First-principles data

Q: What does DFT-r2SCAN give for tribarium tungstate (Ba₃WO₆) (R-3) ((0001) in-plane biaxial strain of +0.8%) (remark: doubtful)?
A: The hole effective mass (harmonic mean over directions) is 4.159 mₑ.

Q: What does DFT-r2SCAN give for Hf₂SnSiO₈ (I-4m2) (remark: doubtful)?
A: The hole effective mass (harmonic mean over directions) is 3.663 mₑ.

Task: estimate the RPBE result for lithium borofluoride (LiBF₄) (Cmcm) (remark: doubtful).
Answer: hole effective mass (harmonic mean over directions) 6.768 mₑ

Task: estimate the TPSS result for Ga₅P₂As₂Sb (I-4m2).
Answer: hole effective mass (harmonic mean over directions) 0.128 mₑ

Q: What does DFT-PBE give for Cd₇S₃Se₂Te₂ (Imm2) ((010) in-plane biaxial strain of +0.5%)?
A: The hole effective mass (harmonic mean over directions) is 0.155 mₑ, the energy relative to the unstrained structure is 0.204 meV atom⁻¹ and the average in-plane stress (σxx + σyy)/2 (tensile > 0) is 0.357 GPa.

Task: estimate the AM05 result for Ag₂PbGeTe₄ (Ama2) ((001) in-plane biaxial strain of -2.4%).
Answer: hole effective mass (harmonic mean over directions) 0.180 mₑ, energy relative to the unstrained structure 4.500 meV atom⁻¹ and average in-plane stress (σxx + σyy)/2 (tensile > 0) -0.959 GPa

Q: What does DFT-PBE give for a freestanding sheet of SnBiSbTe₄ (uniaxially strained in-plane by +3%, normal to a shortest lattice vector, remaining dimensions unchanged)?
A: The hole effective mass (harmonic mean over directions) is 0.403 mₑ, the energy relative to the unstrained structure is 4.865 meV atom⁻¹ and the σ2D (uniaxial, tensile positive) is 2.142 N/m.

Task: estimate the DFT-PBE result for Cd₄ZnTe₅ (Imm2) ((001) in-plane biaxial strain of -1.5%).
Answer: hole effective mass (harmonic mean over directions) 0.144 mₑ, energy relative to the unstrained structure 2.079 meV atom⁻¹ and average in-plane stress (σxx + σyy)/2 (tensile > 0) -0.646 GPa

Task: estimate the DFT-PBEsol result for BaAlBO₃F₂ (P-62c) (uniaxial [0001] strain of +1.5%) (remark: doubtful).
Answer: hole effective mass (harmonic mean over directions) 4.107 mₑ

Q: What does vdW-DF-cx give for PbFCl-type yttrium oxide chloride?
A: The hole effective mass (harmonic mean over directions) is 0.962 mₑ.

Q: What does GFN1-xTB (tight binding) give for GeSi₂N₄ (P2₁/m) (uniaxial [001] strain of +0.8%)?
A: The hole effective mass (harmonic mean over directions) is 2.126 mₑ, the energy relative to the unstrained structure is 0.496 meV atom⁻¹ and the uniaxial stress (+ tensile, − compressive) is 1.684 GPa.

Q: What does DFT-r2SCAN give for Pb5SSe4 (Immm) (remark: doubtful)?
A: The hole effective mass (harmonic mean over directions) is 0.139 mₑ.

Q: What does DFT (LDA) give for hexagonal boron nitride (uniaxial [0001] strain of +0.75%) (remark: doubtful)?
A: The hole effective mass (harmonic mean over directions) is 1.108 mₑ.

Q: What does DFT (LDA) give for a sheet of W2Se3Te (+1.6% biaxial strain in its plane)?
A: The hole effective mass (harmonic mean over directions) is 0.382 mₑ.

Task: estimate the DFT-r2SCAN result for Al₂B₃N₃P₂ (Cm) (at a pressure of 5 GPa).
Answer: hole effective mass (harmonic mean over directions) 0.433 mₑ

Task: estimate the PBE+D3(BJ) result for Mg₂GeSnN₄ (Pc).
Answer: hole effective mass (harmonic mean over directions) 0.523 mₑ

Q: What does DFT (LDA) give for KLiTa₂O₆ (Pmm2) (uniaxial [010] strain of +1.6%) (remark: doubtful)?
A: The hole effective mass (harmonic mean over directions) is 1.655 mₑ.

Q: What does DFT-PBEsol give for In₃AlP₂As₂ (Cm) ((100) in-plane biaxial strain of +3%)?
A: The hole effective mass (harmonic mean over directions) is 0.342 mₑ, the energy relative to the unstrained structure is 17.75 meV atom⁻¹ and the average in-plane stress (σxx + σyy)/2 (tensile > 0) is 3.754 GPa.

Q: What does DFT-PBE give for Mg3Zn5O8 (P3m1) (+2% uniaxial strain along [1-100])?
A: The hole effective mass (harmonic mean over directions) is 0.853 mₑ, the energy relative to the unstrained structure is 1.932 meV atom⁻¹ and the uniaxial stress (+ tensile, − compressive) is 2.198 GPa.

Q: What does GFN1-xTB (tight binding) give for HfTi₃O₈ (C2/m) ((100) in-plane biaxial strain of +1%)?
A: The hole effective mass (harmonic mean over directions) is 0.799 mₑ, the energy relative to the unstrained structure is 1.427 meV atom⁻¹ and the average in-plane stress (σxx + σyy)/2 (tensile > 0) is 2.372 GPa.

Q: What does DFT (LDA) give for titanium orthosilicate (TiSiO₄) (F-43m) (remark: doubtful)?
A: The hole effective mass (harmonic mean over directions) is 1.551 mₑ.

Task: estimate the DFT-PBE result for InAlN₂ (P3m1).
Answer: hole effective mass (harmonic mean over directions) 0.385 mₑ

Task: estimate the DFT-PBEsol result for Zr₃SiO₈ (Pmm2) (at the lattice parameters of Zr₃TiO₈) (remark: doubtful).
Answer: hole effective mass (harmonic mean over directions) 1.212 mₑ

Task: estimate the PBE+D3(BJ) result for ScCl3 (R-3) (+1.5% biaxial strain in the (0001) plane).
Answer: hole effective mass (harmonic mean over directions) 1.494 mₑ, energy relative to the unstrained structure 2.043 meV atom⁻¹ and average in-plane stress (σxx + σyy)/2 (tensile > 0) 0.828 GPa

Task: estimate the SCAN result for rhombohedral barium metatitanate (R3m) ((10-10) in-plane biaxial strain of +0.8%) (remark: doubtful).
Answer: hole effective mass (harmonic mean over directions) 1.450 mₑ

Q: What does vdW-DF-cx give for Ca₂ZrSnO₆ (P4/mmm) (remark: doubtful)?
A: The hole effective mass (harmonic mean over directions) is 1.186 mₑ.

Task: estimate the GLLB-SC result for WMoTe₄ (P-3m1).
Answer: hole effective mass (harmonic mean over directions) 0.541 mₑ

Task: estimate the DFT (LDA) result for antimony sulphoiodide (SbSI) (Pnma) (uniaxial [001] strain of +2.25%).
Answer: hole effective mass (harmonic mean over directions) 0.544 mₑ

Task: estimate the WC result for BaPbN₂C₂S₂Cl₂ (Pm) (uniaxial [010] strain of -2.4%) (remark: doubtful).
Answer: hole effective mass (harmonic mean over directions) 0.937 mₑ

Q: What does DFT-PBEsol give for ZnInAlO4 (Imma) (-3% uniaxial strain along [010]) (remark: doubtful)?
A: The hole effective mass (harmonic mean over directions) is 1.773 mₑ.

Q: What does DFT-r2SCAN give for GeSi3O8 (C2/m)?
A: The hole effective mass (harmonic mean over directions) is 1.257 mₑ.

Task: estimate the RPBE result for cubic tricesium antimonide.
Answer: hole effective mass (harmonic mean over directions) 0.777 mₑ